Relaxed structures from a DFT study of CH3C(CH3)N adsorbed on Al-terminated Ni2Al3(10-11)

They can include metastable forms and reference structures, such as a clean host or a free molecule. Learned potentials proposed many of the starting structures, and made any amorphous part.

A slab (Al60C3H6NNi30), relaxed in rev-vdW-DF2 with the first 50 atoms held:
100
Lattice="11.7163 0 0 -5.5533 10.3166 0 0 0 25" pbc="T T F"
Al 5.361 1.13 6
Al 1.908 3.193 6
Al -1.546 5.256 6
Al 6.716 7.32 6
Al 3.262 9.383 6
Al 2.685 0.572 6.107
Al 8.154 1.882 6.054
Al -0.769 2.635 6.107
Al 4.7 3.946 6.054
Al 7.493 4.698 6.107
Al 1.246 6.009 6.054
Al 4.039 6.762 6.107
Al -2.208 8.072 6.054
Al 0.585 8.825 6.107
Al 6.055 10.136 6.054
Ni 9.837 0.777 7.418
Ni 6.383 2.841 7.418
Ni 2.929 4.904 7.418
Ni -0.524 6.967 7.418
Ni -3.978 9.031 7.418
Ni 7.162 0.221 7.528
Ni 3.708 2.284 7.528
Ni 0.254 4.348 7.528
Ni -3.2 6.411 7.528
Ni 5.063 8.474 7.528
Al 2.598 0.427 8.839
Al -0.856 2.49 8.839
Al 7.407 4.553 8.839
Al 3.953 6.617 8.839
Al 0.499 8.68 8.839
Al 5.391 1.179 8.892
Al 8.184 1.932 8.946
Al 1.937 3.243 8.892
Al 4.73 3.995 8.946
Al -1.517 5.306 8.892
Al 1.276 6.059 8.946
Al 6.746 7.369 8.892
Al -2.178 8.122 8.946
Al 3.292 9.433 8.892
Al 6.085 10.185 8.946
Ni 7.074 0.074 10.257
Ni 3.62 2.138 10.257
Ni 0.166 4.201 10.257
Ni -3.287 6.264 10.257
Ni 4.975 8.328 10.257
Ni 0.945 1.582 10.366
Ni 9.207 3.645 10.366
Ni 5.753 5.708 10.366
Ni 2.299 7.771 10.366
Ni -1.155 9.835 10.366
Al 8.111 1.809 11.639
Al 1.202 5.937 11.639
Al -2.263 7.987 11.64
Al 6.006 10.046 11.64
Al 5.446 1.238 11.712
Al -0.845 2.507 11.709
Al 1.963 3.319 11.712
Al 4.642 3.849 11.709
Al 7.423 4.566 11.712
Al 3.957 6.637 11.712
Al 0.508 8.698 11.709
Al 2.636 0.489 11.761
Al -1.494 5.344 11.777
Al 6.765 7.402 11.767
Al 3.314 9.471 11.777
Ni 0.848 1.367 13.195
Ni 9.122 3.449 13.207
Ni 5.666 5.562 13.182
Ni 2.167 7.604 13.207
Ni -1.297 9.648 13.195
Ni 9.862 0.881 13.274
Ni 6.395 2.968 13.286
Ni 3.036 4.974 13.285
Ni -0.445 7.038 13.273
Ni -3.951 9.076 13.273
Al 5.132 1.249 14.323
Al 2.122 3.047 14.322
Al 7.905 1.611 14.396
Al 1.125 5.66 14.396
Al -2.355 7.761 14.418
Al 5.85 9.857 14.418
Al -0.641 2.704 14.463
Al 7.575 4.763 14.466
Al -1.508 5.211 14.485
Al 4.058 6.865 14.466
Al 6.699 7.291 14.492
Al 0.585 8.971 14.463
Al 3.203 9.395 14.485
Al 2.604 0.436 14.608
Al 4.735 4.005 14.784
N 3.534 1.992 15.293
C 4.067 2.887 16.396
H 5.927 1.75 16.707
H 2.178 3.979 16.704
C 5.074 2.164 17.275
C 2.95 3.429 17.274
H 4.591 1.318 17.805
H 2.437 2.602 17.804
H 5.492 2.849 18.029
H 3.351 4.124 18.027

A slab (Al60C3H6NNi30), relaxed in rev-vdW-DF2 with the first 50 atoms held:
100
Lattice="11.7163 0 0 -5.5533 10.3166 0 0 0 25" pbc="T T F"
Al 5.361 1.13 6
Al 1.908 3.193 6
Al -1.546 5.256 6
Al 6.716 7.32 6
Al 3.262 9.383 6
Al 2.685 0.572 6.107
Al 8.154 1.882 6.054
Al -0.769 2.635 6.107
Al 4.7 3.946 6.054
Al 7.493 4.698 6.107
Al 1.246 6.009 6.054
Al 4.039 6.762 6.107
Al -2.208 8.072 6.054
Al 0.585 8.825 6.107
Al 6.055 10.136 6.054
Ni 9.837 0.777 7.418
Ni 6.383 2.841 7.418
Ni 2.929 4.904 7.418
Ni -0.524 6.967 7.418
Ni -3.978 9.031 7.418
Ni 7.162 0.221 7.528
Ni 3.708 2.284 7.528
Ni 0.254 4.348 7.528
Ni -3.2 6.411 7.528
Ni 5.063 8.474 7.528
Al 2.598 0.427 8.839
Al -0.856 2.49 8.839
Al 7.407 4.553 8.839
Al 3.953 6.617 8.839
Al 0.499 8.68 8.839
Al 5.391 1.179 8.892
Al 8.184 1.932 8.946
Al 1.937 3.243 8.892
Al 4.73 3.995 8.946
Al -1.517 5.306 8.892
Al 1.276 6.059 8.946
Al 6.746 7.369 8.892
Al -2.178 8.122 8.946
Al 3.292 9.433 8.892
Al 6.085 10.185 8.946
Ni 7.074 0.074 10.257
Ni 3.62 2.138 10.257
Ni 0.166 4.201 10.257
Ni -3.287 6.264 10.257
Ni 4.975 8.328 10.257
Ni 0.945 1.582 10.366
Ni 9.207 3.645 10.366
Ni 5.753 5.708 10.366
Ni 2.299 7.771 10.366
Ni -1.155 9.835 10.366
Al 8.115 1.775 11.649
Al 4.65 3.846 11.635
Al 1.185 5.93 11.643
Al 3.934 6.588 11.644
Al -2.271 7.982 11.64
Al 6.002 10.062 11.606
Al 2.61 0.453 11.705
Al -0.849 2.501 11.712
Al 7.429 4.574 11.707
Al 0.513 8.711 11.72
Al 5.422 1.216 11.752
Al 1.957 3.285 11.771
Al -1.495 5.345 11.753
Al 6.746 7.4 11.823
Al 3.311 9.441 11.872
Ni 0.833 1.386 13.216
Ni 6.431 2.909 13.239
Ni 9.098 3.487 13.163
Ni 5.657 5.51 13.156
Ni 2.177 7.603 13.223
Ni -3.903 9.106 13.232
Ni -1.257 9.661 13.15
Ni 9.864 0.858 13.293
Ni 2.979 4.983 13.275
Ni -0.503 7.037 13.253
Al 4.142 6.897 14.266
Al 5.859 9.768 14.277
Al 5.42 1.063 14.447
Al 4.554 3.661 14.416
Al 1.055 5.718 14.408
Al 2.74 0.61 14.47
Al 8.046 1.737 14.466
Al -0.745 2.714 14.46
Al 1.904 3.157 14.486
Al 7.474 4.694 14.51
Al -1.624 5.268 14.453
Al -2.336 7.894 14.464
Al 0.532 8.8 14.513
Al 6.803 7.245 14.601
Al 3.066 9.477 14.752
N 5.197 8.198 15.24
C 4.264 8.743 16.302
H 10.95 0.287 16.614
H 3.164 6.854 16.574
C 3.705 7.62 17.165
C 4.976 9.754 17.188
H 4.516 7.102 17.713
H 5.813 9.277 17.736
H 2.983 8.009 17.901
H 4.284 10.191 17.925

A slab (Al60C3H6NNi30), relaxed in rev-vdW-DF2 with the first 50 atoms held:
100
Lattice="11.7163 0 0 -5.5533 10.3166 0 0 0 25" pbc="T T F"
Al 5.361 1.13 6
Al 1.908 3.193 6
Al -1.546 5.256 6
Al 6.716 7.32 6
Al 3.262 9.383 6
Al 2.685 0.572 6.107
Al 8.154 1.882 6.054
Al -0.769 2.635 6.107
Al 4.7 3.946 6.054
Al 7.493 4.698 6.107
Al 1.246 6.009 6.054
Al 4.039 6.762 6.107
Al -2.208 8.072 6.054
Al 0.585 8.825 6.107
Al 6.055 10.136 6.054
Ni 9.837 0.777 7.418
Ni 6.383 2.841 7.418
Ni 2.929 4.904 7.418
Ni -0.524 6.967 7.418
Ni -3.978 9.031 7.418
Ni 7.162 0.221 7.528
Ni 3.708 2.284 7.528
Ni 0.254 4.348 7.528
Ni -3.2 6.411 7.528
Ni 5.063 8.474 7.528
Al 2.598 0.427 8.839
Al -0.856 2.49 8.839
Al 7.407 4.553 8.839
Al 3.953 6.617 8.839
Al 0.499 8.68 8.839
Al 5.391 1.179 8.892
Al 8.184 1.932 8.946
Al 1.937 3.243 8.892
Al 4.73 3.995 8.946
Al -1.517 5.306 8.892
Al 1.276 6.059 8.946
Al 6.746 7.369 8.892
Al -2.178 8.122 8.946
Al 3.292 9.433 8.892
Al 6.085 10.185 8.946
Ni 7.074 0.074 10.257
Ni 3.62 2.138 10.257
Ni 0.166 4.201 10.257
Ni -3.287 6.264 10.257
Ni 4.975 8.328 10.257
Ni 0.945 1.582 10.366
Ni 9.207 3.645 10.366
Ni 5.753 5.708 10.366
Ni 2.299 7.771 10.366
Ni -1.155 9.835 10.366
Al 4.663 3.867 11.644
Al -2.262 8.005 11.638
Al 6.009 10.063 11.635
Al 2.595 0.442 11.716
Al 8.088 1.779 11.681
Al -0.813 2.53 11.743
Al 7.407 4.572 11.709
Al -1.501 5.369 11.73
Al 1.196 5.915 11.656
Al 3.964 6.623 11.706
Al 0.519 8.726 11.734
Al 3.336 9.467 11.725
Al 5.405 1.229 11.778
Al 1.976 3.272 11.782
Al 6.765 7.412 11.782
Ni 9.126 3.479 13.104
Ni 9.858 0.858 13.167
Ni 5.629 5.509 13.242
Ni -0.477 7.04 13.235
Ni 2.188 7.603 13.173
Ni -1.259 9.65 13.222
Ni 0.804 1.387 13.285
Ni 6.475 2.914 13.323
Ni 2.979 4.985 13.289
Ni -3.93 9.127 13.293
Al 2.806 0.75 14.43
Al 4.473 3.533 14.379
Al 7.592 4.789 14.433
Al -1.474 5.183 14.394
Al 4.085 6.911 14.434
Al -2.382 7.748 14.396
Al 3.118 9.47 14.389
Al 5.795 9.805 14.366
Al 5.54 1.03 14.473
Al 1.756 3.236 14.482
Al 1.127 5.828 14.473
Al 6.708 7.297 14.494
Al 0.566 8.775 14.543
Al 8.183 1.823 14.659
Al -0.882 2.555 14.651
N 9.509 2.19 16.07
C 9.522 2.146 17.355
H 7.428 1.627 17.498
H -0.106 2.683 17.5
C -0.934 2.358 18.145
C 8.276 1.874 18.151
H -0.644 1.419 18.648
H 8.014 2.76 18.754
H 8.438 1.046 18.858
H -1.09 3.106 18.939
